Computed values

compound; symmetry; system; functional; remark; result
MoSi2; I4/mmm; Si randomly substituted for Mo, 37% of Mo sites, equivalent to 12.2 per 100 total lattice sites; DFT-PBEsol; the lattice partly rebuilt itself on relaxing; "typical nearest-neighbour Mo–Mo separation 3.18 Å; typical nearest-neighbor distance from Mo to Si 2.55 Å; typical nearest-neighbour Si–Si separation 2.47 Å"
Al3Sc; Pm-3m; freestanding [111]-oriented nanowire, 0.46 nm in diameter,, 7-atom Al5Sc2 repeat unit, axial transport at 300 K; RPBE on rescaled r2SCAN geometries; "not checked against measurements; partly reconstructed from the ideal cut; its moments gain little, and may vanish with more k-points"; "ballistic Landauer conductance 1.39 G₀; G_ballistic/A 0.623 ×10¹⁵ S/m²; ballistic G/A as a fraction of the bulk value 1.16; conductivity ratio σ/σ_bulk assuming equal, constant relaxation times 0.528"
1,2,4-triazole adsorbed on bare TiN(100); -; associative (non-dissociative) adsorption at 0.86 nm⁻²; vdW-DF2; the same calculation in r2SCAN+rVV10 missed its lab check; adsorption energy, negative when adsorption is favourable -0.94 eV
InGaZnO4 in the amorphous state; -; "O atom (bonded to 1 In, 1 Ga and 2 Zn; 3.02 Å from the defect) at an O vacancy (charge 0; the missing O was bonded to 1 In and 3 Zn; nearest metals Zn at 1.7 Å, Zn at 1.9 Å, In at 2.0 Å, Zn at 2.5 Å and Ga at 3.5 Å)"; LAK on r2SCAN geometries; "such values missed their lab check; a learned potential made the glass; it may ionize in a larger cell; the sign means little, as η is near 1"; ¹⁷O quadrupolar coupling constant C_Q -3.40 MHz
reaction NbH3Cp2(g) + 2 SiCl4(g) + 23/6 H2(g) → NbSi2(s) + CpH(g) + 5/3 CH3CCH(g) + 8 HCl(g); -; -; ωB97M-V with measured sublimation enthalpies and rev-vdW-DF2's formation energy of the solid; this method missed its lab check; ΔH(298 K) of reaction 7.11 eV
Pt (111), bare; -; "tetrakis(dimethylamido)hafnium adsorbed on a full inhibitor layer of acetylacetone (enol) (bound by Hacac → C5H7O2* + ½ H2; 2.4 per nm²), less one molecule per cell,, 1.67 nm² surface unit cell"; rev-vdW-DF2//r2SCAN+rVV10; not checked against measurements; adsorption energy of the intact molecule, negative when bound -1.04 eV
Hf2Si; I4/mcm; off-center substitutional N at the Si site; RPBE + defect scattering theory; not checked against measurements; orientationally averaged specific residual resistivity (dilute limit) 14.2 μΩ cm per at.%
alpha-Ge; -; F_i-V_Ge pair, at the measured lattice, charge -2, spin 1/2, about C1 symmetry, nucleus: Ge with 3 Ge at 2.46 to 2.52 Å and 1 F at 2.60 Å, with the most spin; PBEsol on HSE06 geometries; "probably depends on the cell's size; sensitive to the k-mesh"; spin density integrated over the atom's Voronoi cell 0.146 electrons
a-In–Ga–Zn–O with cation ratio In:Ga:Zn = 5:1:6; -; Zn atom (bonded to 4 O at 1.91 to 2.18 Å), defect-free quenched configuration #1; r2SCAN with semicore states; "such values missed their lab check; a learned potential made the glass; the sign means little, as η is near 1"; C_Q (e²qQ/h) of ⁶⁷Zn -24.6 MHz
hcp Ru; -; Sn_Ru defect; DFT-PBEsol; this method missed its lab check; "change in defect formation energy at -1.5% volumetric strain under hydrostatic deformation 189 meV; change in defect formation energy at +1.5% volumetric strain under hydrostatic deformation -186 meV; formation energy shift under -2% in-plane biaxial strain on (001) 271 meV; formation energy shift under +2% in-plane biaxial strain on (001) -270 meV; strain-induced shift in formation energy, uniaxial stress along [100], ε = -1% 46 meV; strain-induced shift in formation energy, uniaxial stress along [100], ε = +1% -51 meV"
ZB GaAs; -; Pd_i defect; r2SCAN with HSE06 band edges; "a lower state may be missing; a further charge may be stable"; stable dopant charge state q (the only one) 0.00 e
a-TiO2 slab with 4.1 surface OH per nm²; -; "reaction O-[C3H9Si]* + Hf(NMe2)4 → O-Hf(NMe2)3* + [C3H9Si]NMe2 (Hf(NMe2)4 = tetrakis(dimethylamido)hafnium) at a full inhibitor layer of (dimethylamino)trimethylsilane (bound by SiMe3(NMe2) + H* → SiC3H9* + C2H7N; 3.4 per nm²), less one molecule per cell,, 1.46 nm² surface unit cell"; r2SCAN+rVV10; "not checked against measurements; one patch of a glass that a learned potential made"; "adsorbed-product state energy with respect to the isolated reactants -0.53 eV; ΔE, separated reactants → separated products -0.47 eV"
α-Ga2O3; R-3c; Si on Ga's site, charge +1, no free-carrier scattering, 1e20 defects/cm³, averaged over directions; HSE06 (partly with r2SCAN force constants) + T-matrix and Boltzmann transport; "the same calculation in r2SCAN missed its lab check on dopants that give free carriers; the defect's scattering is probably a little low"; "κ_lat(200 K) 22.6 W m-1 K-1; κ_lat(400 K) 10.1 W m-1 K-1; κ_lat(600 K) 6.72 W m-1 K-1"
Ta2C; P-3m1; Ru in solid solution, Δμi ≤ 0 and vacancy E_f ≥ 0 as the only bounds on the rich limits, no limits from other compounds; DFT (r2SCAN); "this method missed its lab check; this route is in doubt"; "Q (V_Ta mechanism, equilibrium, Ta-rich, from the most stable site) 8.16 eV; C-rich equilibrium activation enthalpy of diffusion via V_Ta, with its most stable site as the zero of energy 7.06 eV"
rutile SnO2; -; Mo_Sn defect, +2 charge state, 1 × 10²⁰ defects per cm³, excluding scattering by free carriers, isotropic average; r2SCAN + T-matrix and Boltzmann transport; "this method missed its lab check on dopants that give free carriers; the defect's scattering is probably a little low; the change in the bonds probably reaches beyond the atoms calculated"; "phonon thermal conductivity degradation (T = 300 K) 28 %; additional thermal resistivity at 300 K 8.2 m K/kW"
product complex for the gas-phase ligand-exchange reaction CoCl2 + Al(CH3)3 → Co(CH3)Cl + Al(CH3)2Cl; -; quartet state; ωB97X-D3(BJ); -; "entropy relative to the separated reactants at 298 K and 1 bar -146.2 J/(mol K); length of the additional Cl-Al bond between the two reactants 2.30 Å; Cl-Al Mayer bond order (extra bond between the reactants) 0.60; q_Hirshfeld (first reactant fragment) 0.13 e; net spin population (α − β) on the first reactant moiety 2.84"